Crystal	Space group	Case	Theory	Remark	Result	experiment
TaW2Mo (110)	P4mm	d_slab = 4.5 Å	r2SCAN	-	mean distance to the nearest neighbour 2.597 Å; distance between the film's outermost nuclei 2.157 Å; shortest distance between two atoms 2.560 Å	-
Cs2SrMgBi2	P-4m2	neutral Bi interstitial, 24-atom cell, from the pure elements	r2SCAN+rVV10	-	defect formation energy 0.68 eV	-
HfTi4MoN6	C2/m	-	r2SCAN+D3(BJ)-ATM	-	calculated band gap 0.00 eV	-
InMnF3 (100)	Ama2	d_slab = 6.1 Å	r2SCAN+rVV10	not the ground state	largest spin moment on one atom 4.264 μB	-
InAlGaP2As	C2	-	optB88-vdW	-	mean electron mass 0.09 electron masses	-
AuIn2	I4/mcm	-	r2SCAN	-	lattice constant a 6.847 Å; lattice constant c 5.680 Å; density 10.64 g/cm³; mean distance to the nearest neighbour 2.918 Å; mean distance from Au to its 10 nearest neighbours 2.933 Å	AuIn2 (Fm-3m): density = 10.3 g/cm³
InGa2As2Sb (100)	I-4m2	d_slab = 6.3 Å	HSE12	-	ionization potential 5.14 eV	-
MgLa2Al (110)	Fm-3m	d_slab = 13.5 Å	HSE06	-	work function 3.36 eV	-
Au3Ag2 (110)	P4/m	d_slab = 18.0 Å	HSE06	doubtful: it includes the strain energy of another functional's geometry	surface energy 1.02 J/m²	-
La2Ni3AlGe4	C222	-	r2SCAN	-	lattice constant a 5.893 Å; lattice constant b 5.894 Å; lattice constant c 10.18 Å	-
ordered Ba0.5Sr0.5Cl2	R-3m	O(Cl) (10-fold site), on 1 of 16 sublattice sites	MACE-MPA-0 (machine-learned potential)	-	substitution energy 1.48 eV	-
InBiTe2 (11-20)	R3m	d_slab = 8.8 Å	LDA	-	ionization potential 4.70 eV	-
CaCuSb	P63/mmc	(11-20) surface, 8.8 Å film	GAM	-	electron affinity 3.33 eV	-
Mg2Pd3Sn	P-3m1	-	PBEsol	-	density of states within about 0.2 eV of the Fermi level 0.346 states/eV per atom	-
Ba2YS3	-	(10-10) slab, around 14 Å in thickness, indices relative to the ordered structure's axes, outermost Ba exchanged for Pb	BLYP	-	calculated band gap 0.00 eV	-
Ti3Al	P6_3/mmc	V(Al)^{0}, 24-atom cell, Al-rich growth conditions	TPSS	doubtful: it includes the strain energy of another functional's geometry	defect formation energy 4.10 eV	-